Calculated properties

Within anisotropic Eliashberg theory in PBEsol, tetragonal AgPd₂H₂ (I4/mmm) is found to have a T_c obtained by solving the anisotropic Eliashberg equations of 6.5 K.
Within anisotropic Eliashberg theory in PBEsol, rhombohedral SnP₃ (R3̄m) is found to have a T_c obtained by solving the anisotropic Eliashberg equations of 0.6 K.